According to harmonic transition-state theory on optB88-vdW//rev-vdW-DF2, the reaction Ir(cod)(Cp)* → Ir(cyclo[CCH2CH2CHCHCH2CH2CH])(Cp)* + H* on Ir(211) precovered with 7.7 NH per nm² (1.82 nm² cell, cod: 1,5-cyclooctadiene) (remark: the same calculation in rev-vdW-DF2 missed its lab check on clean surfaces' barriers; any barrier to entering the layer is left out; may be too fast, as any rise to the separated fragments isn't counted) has a log10 of the reaction probability per collision from the gas (300 °C, if the layer doesn't block it) of -3.4.
According to harmonic transition-state theory on optB88-vdW//rev-vdW-DF2, the dissociation of adsorbed (CH$_{3}$)$_{3}$CNH$_{2}$ into adsorbed CH$_{3}$C(CH$_{2}$)(CH$_{3}$)NH$_{2}$ and H on Mo(110) at an EtCp precoverage of 2.3 nm⁻² (1.75 nm² cell) (remark: the same calculation in rev-vdW-DF2 missed its lab check on clean surfaces' barriers; any barrier to entering the layer is left out; may be too fast, as any rise to the separated fragments isn't counted) has a log10 of the reaction probability per collision from the gas (300 °C, if the layer doesn't block it) of -4.4.
At the harmonic transition-state theory on r²SCAN+rVV10//rev-vdW-DF2 level, the reaction O2* → 2 O* on Ru(10-15) precovered with 2.2 tmm per nm² (1.35 nm² cell, tmm: trimethylenemethane) (remark: the same calculation in rev-vdW-DF2 missed its lab check on clean surfaces' barriers; counts from the reactant's rearranged layer; the search may have missed a lower arrangement of the layer; any barrier to entering the layer is left out; no saddle was found on the path) shows a log10 of the reaction probability per collision from the gas (300 °C, if the layer doesn't block it) of 0.0.
According to harmonic transition-state theory on optB88-vdW//rev-vdW-DF2, the surface step Al(C$_{2}$H$_{5}$)$_{3}$(ads) → Al(C$_{2}$H$_{5}$)$_{2}$(ads) + C$_{2}$H$_{5}$(ads) on Al/Ni-terminated NiAl(110) with a preadsorbed C$_{2}$H$_{5}$ coverage of 3.2 nm⁻² (0.94 nm² cell) (remark: the same calculation in rev-vdW-DF2 missed its lab check on clean surfaces' barriers; the saddle has no imaginary mode on a rigid slab; any barrier to entering the layer is left out; may be too fast, as any rise to the separated fragments isn't counted) has a log10 of the reaction probability per collision from the gas (300 °C, if the layer doesn't block it) of -0.2.
According to harmonic transition-state theory on RPBE//rev-vdW-DF2, the reaction Al(CH3)3* → Al(CH3)2* + CH3* on Rh(111) precovered with 1.3 hfac per nm² (1.57 nm² cell, hfac: hexafluoroacetylacetonate) (remark: may be too fast, as any rise to the separated fragments isn't counted) has a log10 of the reaction probability per collision from the gas (300 °C, if the layer doesn't block it) of -0.6.
At the harmonic transition-state theory on RPBE//rev-vdW-DF2 level, the reaction AlH3(N(CH3)3)* → AlH2(N(CH3)3)* + H* on Al-terminated RuAl(100) precovered with 5.6 Cl per nm² (1.07 nm² cell) (remark: the search may have missed a lower arrangement of the layer; any barrier to entering the layer is left out; may be too fast, as any rise to the separated fragments isn't counted) shows a log10 of the reaction probability per collision from the gas (300 °C, if the layer doesn't block it) of 0.0.
At the harmonic transition-state theory on optB88-vdW//rev-vdW-DF2 level, the reaction Al(CH3)2Cl* → Al(CH3)Cl* + CH3* on Al-terminated Al3Ti(110) precovered with 3.6 CH3CH(CH3)O per nm² (1.4 nm² cell) (remark: the same calculation in rev-vdW-DF2 missed its lab check on clean surfaces' barriers; the layer rearranges into a higher form than its reference, and a lower one may exist; no saddle, and the path may rise further; may be too fast, as any rise to the separated fragments isn't counted) shows a log10 of the reaction probability per collision from the gas (300 °C, if the layer doesn't block it) of -2.1.
At the harmonic transition-state theory on optB88-vdW//rev-vdW-DF2 level, the reaction MoBr4* → MoBr3* + Br* on Si-terminated tetragonal MoSi2(112) precovered with 6.5 CH3 per nm² (1.24 nm² cell) (remark: the same calculation in rev-vdW-DF2 missed its lab check on clean surfaces' barriers; the layer has a lower arrangement that the search missed; the surface itself rearranges; the layer rearranges into a higher form than its reference, and a lower one may exist; may include a further rebuilding of the surface; may be too fast, as any rise to the separated fragments isn't counted) shows a log10 of the reaction probability per collision from the gas (300 °C, if the layer doesn't block it) of -13.0.
At the harmonic transition-state theory on RPBE//rev-vdW-DF2 level, the reaction SiH3CH3* → SiH2CH3* + H* on Si-terminated tetragonal WSi2(112) precovered with 8.0 Cl per nm² (1.24 nm² cell) (remark: the layer has a lower arrangement that the search missed; the surface itself rearranges; counts from the reactant's rearranged layer; the top may be too high, as its layer is in a higher form than the reactant's; may include a further rebuilding of the surface) shows a log10 of the reaction probability per collision from the gas (300 °C, if the layer doesn't block it) of -28.2.
According to harmonic transition-state theory on optB88-vdW//rev-vdW-DF2, the bond scission step AlI$_{3}$* → AlI$_{2}$* + I* on the Al/Sc-terminated (111) facet of Al$_{3}$Sc decorated with Al adatoms at 16.4 nm⁻² (1.16 nm² cell) (remark: the same calculation in rev-vdW-DF2 missed its lab check on clean surfaces' barriers; the surface itself rearranges; counts from the reactant's rearranged layer; may be too fast, as any rise to the separated fragments isn't counted) has a log10 of the reaction probability per collision from the gas (300 °C) of 0.0.
According to harmonic transition-state theory on r²SCAN+rVV10//rev-vdW-DF2, SiH$_{3}$N(CH$_{3}$)$_{2}$* → N(CH$_{3}$)$_{2}$* + SiH$_{3}$* on the (111) face of NiSi, Ni/Si-terminated, with 1.3 iPr-amd nm⁻² preadsorbed (1.54 nm² cell, iPr-amd: N,N'-diisopropylacetamidinate) (remark: the same calculation in rev-vdW-DF2 missed its lab check on clean surfaces' barriers; only an estimate, as no saddle converged; may be too fast, as any rise to the separated fragments isn't counted) has a log10 of the reaction probability per collision from the gas (300 °C, if the layer doesn't block it) of -0.3.
According to harmonic transition-state theory on rev-vdW-DF2, the elementary reaction Si$_{3}$H$_{8}$* → SiH$_{3}$SiHSiH$_{3}$* + H* on the Si-terminated (111) surface of C54-phase TiSi$_{2}$ at a preadsorbed Br coverage of 8.8 nm⁻² (1.36 nm² cell) (remark: this method missed its lab check on clean surfaces' barriers; the layer has a lower arrangement that the search missed; the surface itself rearranges; counts from the reactant's rearranged layer; the top may be too high, as its layer is in a higher form than the reactant's; the search may have missed a lower arrangement of the layer; may include a further rebuilding of the surface; the layer is metastable) has a log10 of the reaction probability per collision from the gas (300 °C, if the layer doesn't block it) of -19.5.
According to harmonic transition-state theory on r²SCAN+rVV10//rev-vdW-DF2, the reaction Rh(CH2CHCH2)(CO)2* → Rh(CH2CHCH2)(CO)* + CO* on Si-terminated MnP-type RhSi(011) (axes b < a < c) precovered with 3.8 CH2CHCH2 per nm² (1.58 nm² cell) (remark: the same calculation in rev-vdW-DF2 missed its lab check on clean surfaces' barriers; the layer has a lower arrangement that the search missed; the layer rearranges into a higher form than its reference, and a lower one may exist; any barrier to entering the layer is left out; may be too fast, as any rise to the separated fragments isn't counted) has a log10 of the reaction probability per collision from the gas (300 °C, if the layer doesn't block it) of 0.0.
At the harmonic transition-state theory on RPBE//rev-vdW-DF2 level, the reaction SiH3N(CH3)2* → SiH2N(CH3)2* + H* on Si-terminated PtSi(011) (axes b < a < c) precovered with 3.8 CH2CHCH2 per nm² (1.58 nm² cell) (remark: any barrier to entering the layer is left out; may be too fast, as any rise to the separated fragments isn't counted) shows a log10 of the reaction probability per collision from the gas (300 °C, if the layer doesn't block it) of -21.0.
At the harmonic transition-state theory on r²SCAN+rVV10//rev-vdW-DF2 level, the reaction Cu(P(CH3)3)(acac)* → Cu(P(CH3)3)* + acac* on Al-terminated θ-CuAl2(001) precovered with 16.4 H per nm² (1.83 nm² cell, acac: acetylacetonate) (remark: the same calculation in rev-vdW-DF2 missed its lab check on clean surfaces' barriers; the surface itself rearranges; the layer rearranges into a higher form than its reference, and a lower one may exist; may include a further rebuilding of the surface; may be too fast, as any rise to the separated fragments isn't counted; further bonds break past the saddle) shows a log10 of the reaction probability per collision from the gas (300 °C, if the layer doesn't block it) of 0.0.
At the harmonic transition-state theory on rev-vdW-DF2 level, the reaction CoH(PF3)4* → CoH(PF3)3* + PF3* on Si-terminated CoSi2(111) precovered with 6.1 Co per nm² (1.49 nm² cell) (remark: this method missed its lab check on clean surfaces' barriers; the program warned about an electronic state; no saddle, as the path falls straight to the products; may be too fast, as any rise to the separated fragments isn't counted; further bonds break past the saddle) shows a log10 of the reaction probability per collision from the gas (300 °C) of 0.0.
At the harmonic transition-state theory on RPBE//rev-vdW-DF2 level, Si$_{2}$Cl$_{6}$* → SiCl$_{2}$SiCl$_{3}$* + Cl* on I-precovered, Si-terminated Mo$_{3}$Si(110) (5.2 I/nm²) (1.35 nm² cell) (remark: a lower path may have been missed; only an estimate, as no saddle converged; may be too fast, as any rise to the separated fragments isn't counted) shows a log10 of the reaction probability per collision from the gas (300 °C, if the layer doesn't block it) of -24.5.
At the harmonic transition-state theory on RPBE//rev-vdW-DF2 level, the reaction Al(C2H5)3* → Al(C2H5)2* + C2H5* on Al/Co-terminated CoAl(110) precovered with 14.3 Al per nm² (0.91 nm² cell) (remark: the saddle has no imaginary mode on a rigid slab; may be too fast, as any rise to the separated fragments isn't counted) shows a log10 of the reaction probability per collision from the gas (300 °C) of -1.2.
At the harmonic transition-state theory on optB88-vdW//rev-vdW-DF2 level, HCl dissociation (HCl* → Cl* + H*) on NbSi$_{2}$(10$\bar{1}$2), Si terminated, at a Cl precoverage of 9.1 per nm² (1.53 nm² cell) (remark: the same calculation in rev-vdW-DF2 missed its lab check on clean surfaces' barriers; the layer has a lower arrangement that the search missed; the surface itself rearranges; counts from the reactant's rearranged layer; the search may have missed a lower arrangement of the layer; may include a further rebuilding of the surface) shows a log10 of the reaction probability per collision from the gas (300 °C, if the layer doesn't block it) of -8.9.
At the harmonic transition-state theory on r²SCAN+rVV10//rev-vdW-DF2 level, SiH$_{2}$I$_{2}$(ads) → SiHI$_{2}$(ads) + H(ads) on Si-terminated TaSi$_{2}$(10$\bar{1}$2), N(CH$_{3}$)$_{2}$-precovered at 3.9 nm⁻² (1.53 nm² cell) (remark: the same calculation in rev-vdW-DF2 missed its lab check on clean surfaces' barriers; the layer rearranges into a higher form than its reference, and a lower one may exist; the barrier may be far too high, as the top wasn't joined to the reactant; any barrier to entering the layer is left out; no saddle, as the path falls straight to the products) shows a log10 of the reaction probability per collision from the gas (300 °C, if the layer doesn't block it) of -5.5.
At the harmonic transition-state theory on rev-vdW-DF2 level, the reaction RuF5* → RuF4* + F* on Ru/Si-terminated CsCl-type RuSi(110) precovered with 4.1 I per nm² (0.97 nm² cell) (remark: this method missed its lab check on clean surfaces' barriers; the layer rearranges into a higher form than its reference, and a lower one may exist; no saddle, as the path falls straight to the products; may be too fast, as any rise to the separated fragments isn't counted) shows a log10 of the reaction probability per collision from the gas (300 °C, if the layer doesn't block it) of 0.0.